Simulation summary

TASK run on BaSrIn, slab model of the (110) surface, with a thickness of about 14 Å finished: density of states within about 0.2 eV of the Fermi level = 1.369 states/eV per atom
r²SCAN+SOC run on Ta3Pt4 [I4/mmm], (110)-oriented surface, 9.5 Å thick layer finished: density of states within about 0.2 eV of the Fermi level = 0.546 states/eV per atom
HSE12s run on PtNi2, slab model of the (001) surface, with a thickness of about 11 Å (remark: doubtful: the cells may be in different spin or electronic states, so their differences needn't come from the stated change) finished: density of states within about 0.2 eV of the Fermi level = 0.308 states/eV per atom, spin polarisation near the Fermi level = -26.63 %, largest spin moment on one atom = 1.447 μB
DFT (PBEsol) run on CaZnPtGe2 [I-4m2] finished: density of states within about 0.2 eV of the Fermi level = 0.337 states/eV per atom
DFT (r2SCAN) run on WMoIrAg [Pmma], (100) surface, 8.9 Å film finished: density of states within about 0.2 eV of the Fermi level = 0.778 states/eV per atom
optB88-vdW run on TaW4Mo [P21/m], (010) surface, 8.9 Å film finished: density of states within about 0.2 eV of the Fermi level = 0.713 states/eV per atom
DFT (LDA) run on Ag3Al [C2/m], (100)-oriented surface, 6.0 Å thick layer finished: density of states within about 0.2 eV of the Fermi level = 0.344 states/eV per atom
DFT (LDA) run on MoCo2Al [P4/mmm], (110)-oriented surface, 5.7 Å thick layer finished: density of states within about 0.2 eV of the Fermi level = 1.026 states/eV per atom
BEEF-vdW run on Ag2CuIn4 [C2/m], (110)-oriented surface, 4.1 Å thick layer (remark: doubtful) finished: density of states within about 0.2 eV of the Fermi level = 0.500 states/eV per atom
DFT (LDA) run on Sc3Ni2Ga [P4/mmm] finished: density of states within about 0.2 eV of the Fermi level = 0.677 states/eV per atom
DFT (r2SCAN) run on MgNi2In [P63/mmc], (10-10)-oriented surface, 7.4 Å thick layer (remark: doubtful) finished: density of states within about 0.2 eV of the Fermi level = 0.666 states/eV per atom
TM run on Sb4Se3Te3 [Immm], (010) surface, 12.1 Å film finished: density of states within about 0.2 eV of the Fermi level = 0.534 states/eV per atom
DFT (r2SCAN) run on Ta2WMoP4 [P-6m2], (11-20)-oriented surface, 8.1 Å thick layer finished: density of states within about 0.2 eV of the Fermi level = 0.814 states/eV per atom
WC run on Rb2NbF2Br4 [C2/m], (110)-oriented surface, 11.9 Å thick layer (remark: doubtful: a missing or small moment may come from starting with too little spin, or none) finished: density of states within about 0.2 eV of the Fermi level = 0.529 states/eV per atom
DFT (PBEsol) run on YMnC2 [P63/mmc], (11-20)-oriented surface, 8.4 Å thick layer (remark: doubtful) finished: density of states within about 0.2 eV of the Fermi level = 0.464 states/eV per atom, spin polarisation near the Fermi level = -35.49 %
hybrid DFT (HSE06) run on Sr6PtBi2 [P-62m] finished: density of states within about 0.2 eV of the Fermi level = 0.573 states/eV per atom
DFT (PBEsol) run on Pt3Cu4 [R3m], (11-20)-oriented surface, 5.3 Å thick layer finished: density of states within about 0.2 eV of the Fermi level = 0.815 states/eV per atom
r²SCAN-L run on HfZrMoZn [P4mm] finished: density of states within about 0.2 eV of the Fermi level = 0.910 states/eV per atom, mean Fermi velocity = 3.607 10⁵ m/s
PBEsol+SOC run on DyNi2Ge2 [I4/mmm] finished: density of states within about 0.2 eV of the Fermi level = 1.798 states/eV per atom, largest spin moment on one atom = 4.569 μB, largest orbital moment on one atom, in size = 2.677 μB
BLYP run on Pd2GeSi [P21], (100)-oriented surface, 4.9 Å thick layer finished: density of states within about 0.2 eV of the Fermi level = 0.317 states/eV per atom
hybrid DFT (HSE06) run on YFe4Ge2 [P42/mnm], (100)-oriented surface, 10.7 Å thick layer finished: density of states within about 0.2 eV of the Fermi level = 0.418 states/eV per atom, spin polarisation near the Fermi level = -17.55 %, largest spin moment on one atom = 3.099 μB
r²SCAN+rVV10 run on FeCoPtNi [I-4m2] finished: density of states within about 0.2 eV of the Fermi level = 0.596 states/eV per atom, mean Fermi velocity = 4.012 10⁵ m/s, spin polarisation near the Fermi level = -54.07 %, largest spin moment on one atom = 3.155 μB
HISS+SOC run on Y5TiN6 [C2/m], (010) surface, 5.0 Å film finished: density of states within about 0.2 eV of the Fermi level = 0.209 states/eV per atom
HISS+SOC run on MgYNiCu [F-43m], (110) surface, 11.4 Å film finished: density of states within about 0.2 eV of the Fermi level = 0.545 states/eV per atom
BEEF-vdW run on Ba5Ag [P4/mmm], (110)-oriented surface, 11.7 Å thick layer finished: density of states within about 0.2 eV of the Fermi level = 1.476 states/eV per atom
optB88-vdW run on Sr2Au2Bi [Cmmm], (110)-oriented surface, 13.5 Å thick layer finished: density of states within about 0.2 eV of the Fermi level = 0.321 states/eV per atom
vdW-DF-C09 run on CoPdNi2 [P-6m2] finished: density of states within about 0.2 eV of the Fermi level = 1.271 states/eV per atom, mean Fermi velocity = 2.703 10⁵ m/s, spin polarisation near the Fermi level = -71.81 %, largest spin moment on one atom = 1.721 μB
DFT (PBEsol) run on Ti4SiBi2 [I4/mcm], (101)-oriented surface, 8.9 Å thick layer finished: density of states within about 0.2 eV of the Fermi level = 1.250 states/eV per atom
DFT (PBEsol) run on Ba3Sr2In4 [P-3m1], (10-11) surface, 9.2 Å film finished: density of states within about 0.2 eV of the Fermi level = 0.609 states/eV per atom
DFT (PBEsol) run on V2AlC [R3m], (11-20)-oriented surface, 7.2 Å thick layer finished: density of states within about 0.2 eV of the Fermi level = 0.753 states/eV per atom
DFT (r2SCAN) run on La6C2N [C2/m], (010)-oriented surface, 7.3 Å thick layer finished: density of states within about 0.2 eV of the Fermi level = 0.845 states/eV per atom
HISS run on InSn [Pmmn], (001)-oriented surface, 20.1 Å thick layer finished: density of states within about 0.2 eV of the Fermi level = 0.342 states/eV per atom